Within r²SCAN, Cu2CdGeTe2S2 (C2) is found to have an electron effective mass for density of states calculations of 0.096 m0, a Nc at 300 K of 7.4e+17 cm⁻³, an E_CB2 − E_CB1 of 1.38 eV, a hole effective mass mp* of 0.54 m0, a m*_DOS,h of 0.76 m0 and an effective density of states in the valence band at 300 K of 1.7e+19 cm⁻³. Rb3Sm(BO3)2 (P-3m1) was studied in r²SCAN, where its electron effective mass for density of states calculations equals 0.56 m0, its Nc at 300 K equals 1e+19 cm⁻³, its E_CB2 − E_CB1 equals 1.77 eV, its hole effective mass mp* equals 2.5 m0, its m*_DOS,h equals 4.1 m0 and its effective density of states in the valence band at 300 K equals 2.1e+20 cm⁻³.